First-principles data

1. TiAg, (101) film, about 14 Å thick, with Cd for the outermost Ag: HSE electronic density of states near the Fermi level (within about 0.2 eV) 0.369 states/eV per atom
2. monoclinic TcRb2Br2I4 in C2/m, (1 1 0) surface plane, 12.3-Å-thick slab: HISS electronic density of states near the Fermi level (within about 0.2 eV) 0.409 states/eV per atom
3. tetragonal PtCo in I4_1/amd: HSE (remark: doubtful: the run may have ended in a false, metastable or unconverged electronic or spin state) electronic density of states near the Fermi level (within about 0.2 eV) 0.430 states/eV per atom, spin polarisation near the Fermi level -47.53 %, largest local magnetic moment (spin contribution) 2.232 μ_B; vs experiment: PtCo (CuAuI type, P4/mmm): ordered moment = 1.6 μB (for Co, ordered)
4. tetragonal Sn4CdTe5 in I4/m: MS1 electronic density of states near the Fermi level (within about 0.2 eV) 0.122 states/eV per atom
5. orthorhombic Sc5AsSe4 in Immm, (1 0 0) surface plane, 7.6-Å-thick slab: HSE electronic density of states near the Fermi level (within about 0.2 eV) 0.455 states/eV per atom
6. Mg2Ag2In in P4/mbm, (100) surface, 11.3 Å film: HSE (remark: doubtful) electronic density of states near the Fermi level (within about 0.2 eV) 0.276 states/eV per atom
7. orthorhombic Pd3Se2 in Cmcm, (1 0 0) surface plane, 5.4-Å-thick slab: DFT-LDA (remark: doubtful) electronic density of states near the Fermi level (within about 0.2 eV) 0.482 states/eV per atom
8. TiTe in Pnma: r²SCAN electronic density of states near the Fermi level (within about 0.2 eV) 0.654 states/eV per atom